Computed values

We ran DFT-LDA on Zn$_3$BiPAs$_2$ (P$\bar{6}$m2) and found that its formation enthalpy is 0.21 eV/atom.
We ran DFT (PBE) on Ge$_3$Sn$_3$N$_8$ (P$\bar{6}$) and found that its conduction-band effective mass is 0.15 m0.
We ran PET-OMAD-S (machine-learned potential) on RuCoIr$_2$Si$_8$ (P2/m) (-3% uniaxial strain along [010]) and found that its atomic volume is 14.4 Å³ per atom.
We ran DFT (r2SCAN) on a sheet of In2GaBi3S9 (remark: doubtful) and found that its E$_{vac}$ − E$_{CBM}$ is 4.76 eV.